{"compound": "intermediate in the gas-phase ligand-exchange reaction InF₃ + Al(CH₃)₂Cl → InClF₂ + Al(CH₃)₂F", "system": "on the singlet surface, new bonds made with the old ones still present", "method": "ωB97X-D3(BJ)", "entropy change from the isolated reactants at 298 K and 1 bar [J/(mol K)]": -169.3, "sum of Hirshfeld charges on the atoms of the first reactant [e]": -0.08}
{"compound": "AlCu", "space_group": "C2/m", "system": "Fᵢ, β = 125°", "method": "GGA-PBEsol", "remark": "not checked against measurements", "relative formation energy of F (most stable site = 0) under extreme Cu-rich conditions, at which a native defect forms at no energy cost [eV]": 0.19, "relative formation energy of F (most stable site = 0) under extreme Al-rich conditions, at which a native defect forms at no energy cost [eV]": 0.66, "formation energy relative to the most stable F site, at the midpoint of the chemical potential range [eV]": 0.43}
{"compound": "aqueous conversion of [Mg(C4H4O6)(H2O)5] (octahedral, singlet, ligand bound by 1 carboxyl O, protonated at alcohol O ×2) to [Mg(C4H4O6)(H2O)3] (octahedral, singlet, ligand bound by 1 alcohol OH and 2 carboxyl O, protonated at alcohol O and coordinated alcohol O)", "system": "balanced by liquid water; ligand, in any protonation state: L-tartrate", "method": "ωB97M-V/SMD//B3LYP-D4 with 12 explicit outer waters and a learned potential's vibrations", "remark": "not checked against measurements; unsure by about 10 kJ/mol", "ΔG° at 25 °C [kJ/mol]": 14.0}
{"compound": "initially clean TiN(100) surface with O added to a coverage of 2.8 × 10¹⁴ cm⁻²", "system": "recoil ejection of O from the surface, outward normal impulse on an outermost oxygen atom bound to 1 surface titanium atom, 0.71 nm² simulation cell at 0 K", "method": "r2SCAN molecular dynamics", "remark": "not checked against measurements", "recoil energy threshold [eV]": 7.93, "threshold recoil energy as a multiple of the removal energy without relaxation": 1.11}
{"compound": "Ru(CH2CHCHCH)(PhEt) adsorbed on Ru(10-15)", "system": "PhEt: ethylbenzene", "method": "RPBE//rev-vdW-DF2", "remark": "the same calculation in rev-vdW-DF2 missed its lab check", "formation energy relative to Ru(s), CH₄(g) and H₂(g) [eV]": 12.19}
{"compound": "amorphous oxide with a metal composition of In:Ga:Zn = 1:2:1", "system": "Zn atom (neighbours O at 1.90, 1.91 and 2.17 Å; H at 1.70 Å; nearest metal In at 3.11 Å; 1.7 Å from the defect) at an O vacancy holding two H (charge +2; as one H on metal and a hydroxyl; the missing O was bonded to 1 In, 2 Ga and 1 Zn; nearest metals Zn at 1.8 Å, In at 2.0 Å, Ga at 2.4 Å, Ga at 2.8 Å and Ga at 3.2 Å)", "method": "r2SCAN meta-GGA", "remark": "not checked against measurements; a learned potential made the glass; includes a lasting rearrangement of the glass; without the cell's charged background, about 0.2 eV higher per unit of positive charge; with the core hole its sign may differ", "Zn 1s binding energy shift in the initial-state approximation, relative to the Zn mean in the pristine film [eV]": 0.56, "ΔE_B(Zn 1s, initial state) with respect to the same site in the defect-free cell [eV]": 0.98}
{"compound": "cubic gallium phosphide", "system": "Hf(Ga), charge state +1, free-carrier scattering neglected, defect concentration 1 × 10²⁰ cm⁻³, T = 300 K, RTA", "method": "HSE06 (partly with r2SCAN force constants) + T-matrix and Boltzmann transport", "remark": "the same calculation in r2SCAN missed its lab check on dopants that give free carriers; the defect's scattering is probably a little low; from a small supercell, whose images affect the defect strongly", "frequency below which phonons carry 50% of the heat [THz]": 1.3, "phonon MFP at 50% thermal conductivity accumulation [nm]": 440}
{"compound": "Si–Ge bond oxidation in SiH₂F-GeH₃ (SiGe model cluster) by aqueous HO₂⁻", "system": "reactants plus 3 explicit H2O, etchant conc. 1 M, multistep oxidative route", "method": "DLPNO-CCSD(T)/CBS//B3LYP-D4 plus ωB97M-V/SMD solvation", "remark": "this method missed its lab check; another path, with a much lower barrier, may be taken instead; ωB97M-V's barriers for Ge and SiGe are far above those from measured etch rates", "maximum Gibbs energy rise from the reactants or any minimum to a later transition state at 25 °C [kJ/mol]": 23.1, "log10 of the Eyring rate constant per bond (s⁻¹) at 25 °C and 1 M etchant": 8.7}